HSE12s run on MgLa₂Sn₈ in Cmmm, Sb_Sn (site 2 of 3), 1 out of 24 finished: average DOS within approximately ±0.4 eV of the Fermi level = 0.459 states/eV per atom
r2SCAN+D3(BJ) run on Y₃Zn₂Si₄ in C2/m, (010) facet, 8.1 Å slab finished: average DOS within approximately ±0.2 eV of the Fermi level = 0.405 states/eV per atom
HSE06 run on YPd2Si2, (100) film, about 8 Å thick, with Au for the outermost Pd finished: work function φ = 4.5 eV
GFN1-xTB (tight binding) run on 6H-SiC in P6₃mc, Re_Si (site 2 of 3), 1 out of 24 finished: computed largest gap near E_F = 0.988 eV, computed E_LUMO − E_HOMO = 0.000 eV [lab value: undoped SiC (6H, P63mc): band gap = 3.0 eV (300 K)]